antipolar orthorhombic (Pbca) Hf0.5Zr0.5O2 with La on 6.25% of the cation sites, Ga on 6.25% of the cation sites and compensating vacancies on 3.12% of the O sites, stress-free, one quasi-random Hf14Zr14La2Ga2O62 cell; r2SCAN+rVV10; effective coordination number of Ga 5.4; mean bond length of Ga 1.991 Å; effective coordination number of O 3.3; mean bond length of O 2.130 Å
wurtzite-structure GaN containing 16.7 at.% zinc and 16.7 at.% zirconium relative to total cations, (0001) film, biaxial strain ε = +2%, one quasi-random cation arrangement in a Ga₃₂Zn₈Zr₈N₄₈ cell; r2SCAN+rVV10; effective coordination number of Ga 3.9; mean bond length of Ga 1.968 Å; effective coordination number of Zn 3.9; mean bond length of Zn 2.054 Å; effective coordination number of Zr 4.0; mean bond length of Zr 2.082 Å
rocksalt-structured GaN with substitutional Sc at a cation fraction of 33.3%, zero pressure, one Ga₃₂Sc₁₆N₄₈ SQS; r2SCAN+rVV10; effective coordination number of Ga 5.9; mean bond length of Ga 2.133 Å; effective coordination number of Sc 5.9; mean bond length of Sc 2.194 Å; effective coordination number of N 5.9; mean bond length of N 2.152 Å
wurtzite-type Ga₀.₇₅Sc₀.₂₅N with lanthanum substituted on 4.17% of the cation sites, zero pressure, one Ga₃₄Sc₁₂La₂N₄₈ SQS; r2SCAN+rVV10; effective coordination number of Ga 4.0; mean bond length of Ga 1.960 Å; effective coordination number of Sc 4.0; mean bond length of Sc 2.084 Å; effective coordination number of La 4.0; mean bond length of La 2.326 Å
antipolar Pbca Hf₀.₅Zr₀.₅O₂ co-doped with 6.25% Y and 6.25% Ga on the cation sublattice and charge-compensated by 3.12% vacancies on the O sublattice, zero pressure, one Hf₁₄Zr₁₄Y₂Ga₂O₆₂ SQS; r2SCAN+rVV10; effective coordination number of Ga 5.3; mean bond length of Ga 1.987 Å; effective coordination number of O 3.3; mean bond length of O 2.126 Å
wurtzite-structure GaN containing 2.08 at.% lithium and 4.17 at.% titanium relative to total cations, zero pressure, one Ga₄₅Ti₂LiN₄₈ SQS; r2SCAN+rVV10; effective coordination number of Ga 4.0; mean bond length of Ga 1.944 Å; effective coordination number of Ti 4.0; mean bond length of Ti 1.926 Å; effective coordination number of Li 4.0; mean bond length of Li 2.023 Å
wurtzite-type GaN with scandium substituted on 33.3% of the cation sites, zero pressure, one Ga₃₂Sc₁₆N₄₈ SQS; r2SCAN+rVV10; effective coordination number of Ga 4.0; mean bond length of Ga 1.960 Å; effective coordination number of Sc 4.0; mean bond length of Sc 2.076 Å; effective coordination number of N 3.9; mean bond length of N 1.991 Å
zincblende Ga₀.₇₅Sc₀.₂₅N with 2.08% In cation substitution, zero pressure, one Ga₃₅Sc₁₂InN₄₈ SQS; r2SCAN+rVV10; effective coordination number of Ga 4.0; mean bond length of Ga 1.959 Å; effective coordination number of Sc 4.0; mean bond length of Sc 2.069 Å; effective coordination number of In 4.0; mean bond length of In 2.122 Å
zinc blende Ga0.75Sc0.25N with B on 8.33% of the cation sites, stress-free, one quasi-random Ga32Sc12B4N48 cell; r2SCAN+rVV10; effective coordination number of Ga 4.0; mean bond length of Ga 1.954 Å; effective coordination number of Sc 4.0; mean bond length of Sc 2.070 Å; effective coordination number of B 3.2; mean bond length of B 1.540 Å
wurtzite GaN with Be on 25% of the cation sites and Sn on 25% of the cation sites, stress-free, one quasi-random Ga24Be12Sn12N48 cell; r2SCAN+rVV10; effective coordination number of Ga 3.9; mean bond length of Ga 1.947 Å; effective coordination number of Be 3.8; mean bond length of Be 1.802 Å; effective coordination number of Sn 4.0; mean bond length of Sn 2.052 Å
wurtzite-type GaN with gadolinium substituted on 4.17% of the cation sites, zero pressure, one Ga₄₆Gd₂N₄₈ SQS; r2SCAN+rVV10; effective coordination number of Ga 4.0; mean bond length of Ga 1.949 Å; effective coordination number of Gd 4.0; mean bond length of Gd 2.218 Å; effective coordination number of N 3.9; mean bond length of N 1.952 Å
hexagonal GaN (layered, basal planes fixed flat) with site occupancies of 4.17% Zn (cation) and 4.17% O (anion), zero pressure, one Ga₄₆Zn₂N₄₆O₂ SQS; r2SCAN+rVV10; effective coordination number of Ga 3.5; mean bond length of Ga 1.935 Å; effective coordination number of Zn 3.4; mean bond length of Zn 1.992 Å; effective coordination number of N 3.5; mean bond length of N 1.937 Å